{"formula": "AlBiO₃", "sg": "R3̄, rhombohedral", "xc": "a calculation of effective masses (r²SCAN on HSE06's structure, without spin-orbit coupling)", "distance from the electrons' edge to the other spin's [eV]": 0.00, "electrons' distance to the next band at their edge [eV]": 0.94, "holes' least distance to the next band, among the states near their edge [eV]": 0.42, "hole mass in the lightest direction [mₑ]": 1.06, "hole mass in the heaviest direction [mₑ]": 1.53, "distance from the holes' edge to the other spin's [eV]": 0.00}
{"formula": "Al₄O₉Zn₃", "sg": "R3m, rhombohedral", "xc": "a calculation of effective masses (r²SCAN on HSE06's structure, without spin-orbit coupling)", "distance from the electrons' edge to the other spin's [eV]": 0.00, "electrons' distance to the next band at their edge [eV]": 0.92, "holes' least distance to the next band, among the states near their edge [eV]": 0.00, "hole mass in the lightest direction [mₑ]": 2.06, "distance from the holes' edge to the other spin's [eV]": 0.00, "holes' distance to the next band at their edge [eV]": 0.00}
{"formula": "antifluorite lithium telluride", "xc": "r²SCAN", "distance from the electrons' edge to the other spin's [eV]": 0.00, "electrons' distance to the next band at their edge [eV]": 2.17, "holes' least distance to the next band, among the states near their edge [eV]": 0.00, "hole mass in the lightest direction [mₑ]": 0.78, "hole mass in the heaviest direction [mₑ]": 0.78, "distance from the holes' edge to the other spin's [eV]": 0.00}
{"formula": "BeGaSiN3", "sg": "Pna21", "xc": "a calculation of effective masses (r²SCAN on HSE06's structure, without spin-orbit coupling)", "distance from the electrons' edge to the other spin's [eV]": 0.00, "electrons' distance to the next band at their edge [eV]": 0.78, "holes' least distance to the next band, among the states near their edge [eV]": 0.00, "hole mass in the lightest direction [mₑ]": 1.20, "hole mass in the heaviest direction [mₑ]": 3.84, "distance from the holes' edge to the other spin's [eV]": 0.00}
{"formula": "BaLu₂O₄", "sg": "Pnma, orthorhombic", "xc": "a calculation of effective masses (r²SCAN on HSE06's structure, without spin-orbit coupling)", "distance from the electrons' edge to the other spin's [eV]": 0.00, "electrons' distance to the next band at their edge [eV]": 0.72, "holes' least distance to the next band, among the states near their edge [eV]": 0.00, "hole mass in the lightest direction [mₑ]": 2.45, "hole mass in the heaviest direction [mₑ]": 3.31, "distance from the holes' edge to the other spin's [eV]": 0.00}
{"formula": "Sr4Nd4Ga3AlO16", "sg": "P1", "xc": "r²SCAN", "distance from the electrons' edge to the other spin's [eV]": 0.00, "electrons' distance to the next band at their edge [eV]": 0.53, "holes' least distance to the next band, among the states near their edge [eV]": 0.00, "hole mass in the lightest direction [mₑ]": 0.97, "distance from the holes' edge to the other spin's [eV]": 0.00, "holes' distance to the next band at their edge [eV]": 0.05}
{"formula": "BeMgN₄Si₂", "sg": "Pc, monoclinic", "xc": "a calculation of effective masses (r²SCAN on HSE06's structure, without spin-orbit coupling)", "distance from the electrons' edge to the other spin's [eV]": 0.00, "electrons' distance to the next band at their edge [eV]": 0.83, "holes' least distance to the next band, among the states near their edge [eV]": 0.00, "hole mass in the lightest direction [mₑ]": 0.98, "hole mass in the heaviest direction [mₑ]": 2.49, "distance from the holes' edge to the other spin's [eV]": 0.00}
{"formula": "kyawthuite (bismuth antimonate)", "xc": "a calculation of effective masses (r²SCAN on HSE06's structure, without spin-orbit coupling)", "distance from the electrons' edge to the other spin's [eV]": 0.00, "electrons' distance to the next band at their edge [eV]": 0.74, "holes' least distance to the next band, among the states near their edge [eV]": 0.10, "hole mass in the lightest direction [mₑ]": 0.96, "hole mass in the heaviest direction [mₑ]": 17.26, "distance from the holes' edge to the other spin's [eV]": 0.00}